{"formula": "AB-type thermal ALD process for Ir on Ir(111) (A = Ir(C2H4)2Cp, B = O3)", "case": "doses: 10 Pa for 2 s then 100 Pa for 10 s, with 5 s purges", "xc": "a mean-field microkinetic model on rev-vdW-DF2 (worse than guessing on published processes)", "remark": "this model missed its lab check; the model has no sink for the precursor's carbon, so any that stays limits growth; saturation is unsure, as dense layers rebuild the surface; self-limited growth", "net growth per cycle (GPC) of Ir at 400 °C [atoms/nm²]": 0.51}